Task: estimate the r2SCAN+rVV10 result for C15H16N2O4S (space group P-1, triclinic).
Answer: formation energy per atom -0.24 eV/atom